- AuCu3-type ScIn3 (space group Pm-3m), r2SCAN structure: DFT-HSE06 ρ₀ × λ, isotropic constant electron mean free path 11.0 ×10⁻¹⁶ Ω m²
- marcasite-type cobalt diantimonide, r2SCAN structure, axes c < a < b: r2SCAN with spin–orbit coupling resistivity–mean free path product for transport along a, constant-λ approximation 53.8 ×10⁻¹⁶ Ω m², resistivity–mean free path product for transport along b, constant-λ approximation 58.8 ×10⁻¹⁶ Ω m², (ρ₀λ)_c, constant mean free path 13.3 ×10⁻¹⁶ Ω m², constant-mean-free-path ρλ (harmonic mean over the three principal axes) 27.1 ×10⁻¹⁶ Ω m²
- Sr-Sn compound SrSn3 (space group R-3m, No. 166), r2SCAN structure: DFT-PBEsol resistivity–mean free path product for transport along a, constant-λ approximation 27.8 ×10⁻¹⁶ Ω m², (ρ₀λ)_c, constant mean free path 23.7 ×10⁻¹⁶ Ω m², constant-mean-free-path ρλ (harmonic mean over the three principal axes) 26.3 ×10⁻¹⁶ Ω m²
- BaPd2Sb2 (barium palladium antimonide) (space group P4/nmm, No. 129), r2SCAN structure: DFT-r2SCAN resistivity–mean free path product for transport along a, constant-λ approximation 12.8 ×10⁻¹⁶ Ω m², (ρ₀λ)_c, constant mean free path 71.6 ×10⁻¹⁶ Ω m², constant-mean-free-path ρλ (harmonic mean over the three principal axes) 17.6 ×10⁻¹⁶ Ω m²
- Ta3S2 (tantalum sulfide) (space group Aem2, No. 39), r2SCAN structure, axes c < a < b: DFT-r2SCAN (remark: its Fermi surface is small, so slight doping could change this greatly) resistivity–mean free path product for transport along a, constant-λ approximation 196 ×10⁻¹⁶ Ω m², resistivity–mean free path product for transport along b, constant-λ approximation 1200 ×10⁻¹⁶ Ω m², (ρ₀λ)_c, constant mean free path 213 ×10⁻¹⁶ Ω m², constant-mean-free-path ρλ (harmonic mean over the three principal axes) 282 ×10⁻¹⁶ Ω m²
- half-Heusler MgPdSb, r2SCAN structure: DFT-r2SCAN ρ₀ × λ, isotropic constant electron mean free path 11.4 ×10⁻¹⁶ Ω m²
- HfWSi (hafnium tungsten silicide) (space group Pnma, No. 62), r2SCAN structure, axes b < a < c: LAK resistivity–mean free path product for transport along a, constant-λ approximation 16.7 ×10⁻¹⁶ Ω m², resistivity–mean free path product for transport along b, constant-λ approximation 29.3 ×10⁻¹⁶ Ω m², (ρ₀λ)_c, constant mean free path 21.4 ×10⁻¹⁶ Ω m², constant-mean-free-path ρλ (harmonic mean over the three principal axes) 21.3 ×10⁻¹⁶ Ω m²
- NaCl-type lanthanum monobismuthide, r2SCAN structure: DFT-r2SCAN (remark: without dispersion, so weakly bound layers or chains may lie too far apart; its Fermi surface is small, so slight doping could change this greatly) ρ₀ × λ, isotropic constant electron mean free path 276 ×10⁻¹⁶ Ω m²
- BSi2Ti6 (space group P-62m, No. 189), r2SCAN structure: DFT-PBEsol resistivity–mean free path product for transport along a, constant-λ approximation 42.2 ×10⁻¹⁶ Ω m², (ρ₀λ)_c, constant mean free path 8.07 ×10⁻¹⁶ Ω m², constant-mean-free-path ρλ (harmonic mean over the three principal axes) 17.5 ×10⁻¹⁶ Ω m²
- CaNi2Ge2 (calcium nickel germanide) (space group I4/mmm, No. 139): DFT-r2SCAN (remark: not checked against measurements) resistivity–mean free path product for transport along a, constant-λ approximation 9.04 ×10⁻¹⁶ Ω m², (ρ₀λ)_c, constant mean free path 11.8 ×10⁻¹⁶ Ω m², product of bulk resistivity and electron mean free path, averaged over current directions, with constant mean free path 9.80 ×10⁻¹⁶ Ω m²
- ZrSi2-type hafnium disilicide: TASK (remark: not checked against measurements) resistivity–mean free path product for transport along a, constant-λ approximation 21.2 ×10⁻¹⁶ Ω m², resistivity–mean free path product for transport along b, constant-λ approximation 43.8 ×10⁻¹⁶ Ω m², (ρ₀λ)_c, constant mean free path 16.8 ×10⁻¹⁶ Ω m², product of bulk resistivity and electron mean free path, averaged over current directions, with constant mean free path 23.1 ×10⁻¹⁶ Ω m²
- Pd5InAs (space group P4/mmm), r2SCAN structure: DFT-HSE06 resistivity–mean free path product for transport along a, constant-λ approximation 39.6 ×10⁻¹⁶ Ω m², (ρ₀λ)_c, constant mean free path 27.7 ×10⁻¹⁶ Ω m², constant-mean-free-path ρλ (harmonic mean over the three principal axes) 34.6 ×10⁻¹⁶ Ω m²